Simulation summary

According to r²SCAN, Ba3Mg4Ag4 (Immm) has a mean Bader charge (Ba) of 1.13 e, a mean Bader charge (Mg) of 1.11 e and a mean Bader charge (Ag) of -1.96 e.

According to r²SCAN, PtNiVNb (Pmmm, no. 47) has a mean Bader charge (Nb) of 0.99 e, a mean Bader charge (V) of 0.91 e, a mean Bader charge (Ni) of -0.41 e and a mean Bader charge (Pt) of -1.49 e.

At the r²SCAN+rVV10 level, Ra2HfSe2S2 (I4/mmm) shows a mean Bader charge (Ra) of 1.53 e, a mean Bader charge (Hf) of 2.20 e, a mean Bader charge (Se) of -1.33 e and a mean Bader charge (S) of -1.30 e.

According to r²SCAN, gehlenite Al2Ca2SiO7 has a mean Bader charge (Ca) of 1.64 e, a mean Bader charge (Al) of 2.55 e, a mean Bader charge (Si) of 3.32 e and a mean Bader charge (O) of -1.67 e.

According to r²SCAN, Zn4ZrMg (P6/mmm, no. 191) has a mean Bader charge (Mg) of 1.56 e, a mean Bader charge (Zr) of 1.32 e and a mean Bader charge (Zn) of -0.72 e.

According to r²SCAN, Ni3MgGe2 (P63/mmc, no. 194) has a mean Bader charge (Mg) of 1.63 e, a mean Bader charge (Ni) of -0.42 e and a mean Bader charge (Ge) of -0.18 e.

At the r²SCAN level, ordered SrMg1.5Zn0.5Sn2 (P-4m2, no. 115) shows a mean Bader charge (Sr) of 1.39 e, a mean Bader charge (Mg) of 1.45 e, a mean Bader charge (Zn) of -0.05 e and a mean Bader charge (Sn) of -1.77 e.

At the r²SCAN+U level, NbFe2Ba3O9 (P-3m1, no. 164) shows a mean Bader charge (Ba) of 1.58 e, a mean Bader charge (Fe) of 1.94 e, a mean Bader charge (Nb) of 2.79 e and a mean Bader charge (O) of -1.27 e.

At the r²SCAN level, Pt9Pd2V (P4/mmm, no. 123) shows a mean Bader charge (V) of 1.45 e, a mean Bader charge (Pd) of 0.16 e and a mean Bader charge (Pt) of -0.20 e.

At the r²SCAN level, DyTaO4 (C2/c) shows a mean Bader charge (Dy) of 2.27 e, a mean Bader charge (Ta) of 2.95 e and a mean Bader charge (O) of -1.31 e.

At the r²SCAN level, PdAg2Au (I4/mmm) shows a mean Bader charge (Pd) of -0.10 e, a mean Bader charge (Ag) of 0.18 e and a mean Bader charge (Au) of -0.27 e.

At the r²SCAN level, RaSrPb2O6 (Pmc21) shows a mean Bader charge (Ra) of 1.62 e, a mean Bader charge (Sr) of 1.65 e, a mean Bader charge (Pb) of 2.09 e and a mean Bader charge (O) of -1.24 e.

According to r²SCAN+rVV10, trigonal Se has a mean Bader charge (Se) of 0.00 e.

According to r²SCAN, Ni4SrAs3 (P4/mmm, no. 123) has a mean Bader charge (Sr) of 1.43 e, a mean Bader charge (Ni) of 0.10 e and a mean Bader charge (As) of -0.61 e.

At the r²SCAN level, AlLi2H5 (Cmcm, no. 63) shows a mean Bader charge (Li) of 0.89 e, a mean Bader charge (Al) of 2.38 e and a mean Bader charge (H) of -0.83 e.

At the r²SCAN+U level, RbBe2CrF8 (R-3) shows a mean Bader charge (Rb) of 0.93 e, a mean Bader charge (Be) of 1.78 e, a mean Bader charge (Cr) of 2.11 e and a mean Bader charge (F) of -0.83 e.

At the r²SCAN+rVV10 level, PuAg2Rb2Te4 (C2/m, no. 12) shows a mean Bader charge (Rb) of 0.78 e, a mean Bader charge (Ag) of 0.09 e, a mean Bader charge (Pu) of 1.62 e and a mean Bader charge (Te) of -0.84 e.

At the r²SCAN level, Sn2Ag2Mg2Ba (R-3m, no. 166) shows a mean Bader charge (Ba) of 1.27 e, a mean Bader charge (Mg) of 1.53 e, a mean Bader charge (Ag) of -0.88 e and a mean Bader charge (Sn) of -1.28 e.

At the r²SCAN+rVV10 level, W7MoSe16 (P-6m2) shows a mean Bader charge (W) of 1.17 e, a mean Bader charge (Mo) of 1.05 e and a mean Bader charge (Se) of -0.58 e.

At the r²SCAN level, Ru2CeB2 (Fddd, no. 70) shows a mean Bader charge (Ce) of 1.58 e, a mean Bader charge (Ru) of -0.45 e and a mean Bader charge (B) of -0.35 e.

According to r²SCAN, Sr2PtAl3 (P63/mmc) has a mean Bader charge (Sr) of 1.24 e, a mean Bader charge (Pt) of -3.35 e and a mean Bader charge (Al) of 0.29 e.

According to r²SCAN+rVV10, NbTa2Se4S2 (P3m1, no. 156) has a mean Bader charge (Ta) of 1.63 e, a mean Bader charge (Nb) of 1.75 e, a mean Bader charge (Se) of -0.81 e and a mean Bader charge (S) of -0.90 e.

According to r²SCAN, Ga2Zn3Sc2 (C2/m, no. 12) has a mean Bader charge (Sc) of 1.50 e, a mean Bader charge (Zn) of -0.45 e and a mean Bader charge (Ga) of -0.82 e.

According to r²SCAN, LaY3Ni2 (C2/m) has a mean Bader charge (La) of 0.75 e, a mean Bader charge (Y) of 0.80 e and a mean Bader charge (Ni) of -1.58 e.

At the r²SCAN level, ZrPo (P63/mmc, no. 194) shows a mean Bader charge (Zr) of 1.23 e and a mean Bader charge (Po) of -1.23 e.

According to r²SCAN, Ru6Ga5Al (Cmmm) has a mean Bader charge (Ru) of -0.80 e, a mean Bader charge (Ga) of 0.54 e and a mean Bader charge (Al) of 2.07 e.

At the r²SCAN+rVV10 level, Rb2TiI4Cl2 (C2/m) shows a mean Bader charge (Rb) of 0.85 e, a mean Bader charge (Ti) of 1.88 e, a mean Bader charge (I) of -0.57 e and a mean Bader charge (Cl) of -0.66 e.

At the r²SCAN level, Fe4TiZr2As4 (Pm, no. 6) shows a mean Bader charge (Zr) of 1.49 e, a mean Bader charge (Ti) of 1.38 e, a mean Bader charge (Fe) of 0.14 e and a mean Bader charge (As) of -1.23 e.

At the r²SCAN level, LaYAg (Cmcm) shows a mean Bader charge (La) of 1.11 e, a mean Bader charge (Y) of 0.55 e and a mean Bader charge (Ag) of -1.66 e.

At the r²SCAN+U+rVV10 level, MnCaCsCl6 (C2, no. 5) shows a mean Bader charge (Cs) of 0.90 e, a mean Bader charge (Ca) of 1.59 e, a mean Bader charge (Mn) of 1.62 e and a mean Bader charge (Cl) of -0.69 e.

According to r²SCAN, CdSr2BaO4 (Cmcm, no. 63) has a mean Bader charge (Ba) of 1.53 e, a mean Bader charge (Sr) of 1.54 e, a mean Bader charge (Cd) of 1.05 e and a mean Bader charge (O) of -1.42 e.

At the r²SCAN level, C14 Os2Tm shows a mean Bader charge (Tm) of 1.61 e and a mean Bader charge (Os) of -0.81 e.